SnNiLa2S6 [#14]; r2SCAN+rVV10; ΔE_f -1.51 eV atom⁻¹
Fe2PrSrO5F [#44]; DFT (r2SCAN) (remark: 4f moments left out); magnetic moment 0.00 μ_B/atom
FeIn2Te4 [P-3m1]; r2SCAN+rVV10; ΔE_f -0.27 eV atom⁻¹
Fe2BiSbO6 [#36]; PBEsol with ACBN0's U's; average ACBN0 Hubbard U on the p orbitals of the most electronegative anion 5.3 eV
Tc2Sc2O7 [#227]; DFT (r2SCAN); cell volume per atom 11.1 Å3/atom
Ti2Se5 [#11]; r2SCAN+rVV10; ΔE_f -1.11 eV atom⁻¹
SrBiNbO5 [Pnma]; DFT (r2SCAN); cell volume per atom 16.1 Å3/atom
Pd2Ni2H [#123]; DFT-PBEsol; largest local moment 0.81 Bohr magnetons; magnetization 0.35 T; absolute spin polarisation at the Fermi level 79 %; min(E_non-FM) − E_FM 21 meV per magnetic atom
CdZnSe2 [I-42d]; DFT (r2SCAN); mass density 5.45 g/cm3; energy above the lowest-energy combination of other phases 5 meV atom⁻¹; cohesive energy E_c 2.70 eV atom⁻¹
sphalerite-type CdSe, reaction: release_Se; the RPA on a reaction (on r2SCAN's orbitals); RPA reaction energy for release of solid Se 1.45 eV per Se atom
MgSb5 [#164]; r2SCAN+rVV10; mass density 6.26 g/cm3; energy above the lowest-energy combination of other phases 120 meV atom⁻¹; cohesive energy E_c 2.65 eV atom⁻¹; DOS at the Fermi level 0.40 per eV per atom
VOF [#10]; r2SCAN+U; ΔE_f -2.78 eV atom⁻¹
SbO2 (110) surface [#9]; DFT (r2SCAN); surface energy γ 0.43 J m⁻²
Ac5Ge8 [#15]; hybrid DFT (HSE06); calculated energy gap 0.00 eV
Cr2GeC MAX phase (0001) surface; DFT-PBEsol; surface energy γ 2.05 J m⁻²
Cs2HgTe2O6 [#12]; DFT (r2SCAN); mass density 5.77 g/cm3; energy above the lowest-energy combination of other phases 42 meV atom⁻¹; cohesive energy E_c 3.38 eV atom⁻¹
Al5Ru2Fe4Nb [#10]; DFT (r2SCAN); magnetic moment 0.00 μ_B/atom
InMn2C [#194], double counting: fixed, bands: pbesol, kelvin: 600; PBEsol+DMFT at 600 K with a fixed double counting, paramagnetic; DMFT gap in the paramagnetic phase 0.0 eV; ratio of the DMFT effective mass to the band mass 4.19; Sommerfeld constant per formula unit calculated within DMFT 75.7 mJ/(mol K²); DMFT local moment m_loc on long timescales 1.84 Bohr magnetons; DMFT instantaneous local magnetic moment 2.58 Bohr magnetons
Cu4FeAl3O8 [R-3m]; r2SCAN+U; elastic shear modulus 73 GPa; modulus of elasticity in tension 194 GPa
AuSrSF [#67]; DFT (r2SCAN); bulk modulus B_0 62 GPa
Tm2Te [#194]; DFT-PBEsol (remark: 4f moments left out; the magnetic order is undecided); largest local moment 0.18 Bohr magnetons; magnetization 0.13 T; absolute spin polarisation at the Fermi level 21 %; min(E_non-FM) − E_FM 2 meV per magnetic atom
Au3AlO4 [Cccm]; DFT (r2SCAN); bulk modulus B_0 95 GPa
Ti3C [#182]; DFT (r2SCAN); ΔE_f -0.47 eV atom⁻¹
V8DyO12 [#141]; r2SCAN+U (remark: 4f moments left out); largest local moment 1.83 Bohr magnetons; magnetization 0.00 T; min(E_non-FM) − E_FM -55 meV per magnetic atom